Calculated properties

Cu2CdGeSe3S (space group Cm) by r2SCAN + SOC → ΔSO 0.082 eV, valence-band spin splitting 11 meV, spin-splitting coefficient αVB 0.51 eV Å, spin-splitting energy ΔE (CB) 5 meV, coefficient α of the linear-in-k spin splitting in the conduction band 0.58 eV Å
nickel metaborate (space group No. 15) by r2SCAN+U → mean local plus induced spin moment per Ni atom 2 μB